Calculated properties

Q: What does LDA on r2SCAN+rVV10 geometries give for a free-standing (001) film of 6 cation layers cut from polar orthorhombic (Pca21) HfO2 (polar axis c, with 1 × (3 O replaced by 2 N) on each face per 26 Å² cell, faces named by its polarization as cut) (remark: not checked against measurements; the film left that phase as it relaxed, and what it became depends on the search; rough, as the bare film leaves this phase)?
A: The energy of the substituted film plus released H2O minus that of the bare film plus consumed NH3, per 3 O replaced by 2 N is 5.475 eV.

Q: What does r2SCAN+rVV10 give for a Pca2_1 Hf0.5Zr0.5O2 (011) slab in vacuum (8 cation layers) (polar axis c, Hf and Zr in alternate planes, with 1 × (O replaced by NH) on each face per 37 Å² cell, faces named by its polarization as cut) (remark: not checked against measurements; the film left that phase as it relaxed, and what it became depends on the search; rough, as the bare film leaves this phase)?
A: The E(products) − E(reactants) per O replaced by NH when the bare slab reacts with NH3 and liberates H2O is 1.196 eV.

Q: What does PBEsol on r2SCAN+rVV10 geometries give for a Pca2_1 ZrO2 (011) slab in vacuum (12 cation layers) (c-axis polarization, 38 Å² cell, 3 H2O added to each surface, 1 H⁺ relocated from the positively poled to the negatively poled surface) (remark: not checked against measurements; rough, as the bare film leaves this phase)?
A: The E_ads(H2O) per cell vs. the bare slab (negative = favourable) is -6.850 eV.